non-crystalline HfO2 bearing 6.7 OH nm⁻², then with F in place of OH at 3.3 nm⁻², recoil ejection of F from the surface, kick along the outward normal to the F atom, which has 2 F-Hf bonds to the surface and lies 1.93 Å below the highest atom, 1.19 nm² cell at 0 K, one trajectory after a recoil of 9.932 eV by r2SCAN molecular dynamics (remark: the fragment may still share charge with the slab where its flight was stopped; a learned potential made the glass) → perpendicular kinetic energy E⊥ of F at 48.13 fs 2.62 eV, perpendicular kinetic energy E⊥ of F at 58.63 fs 2.30 eV, perpendicular kinetic energy E⊥ of F at 69.13 fs 2.09 eV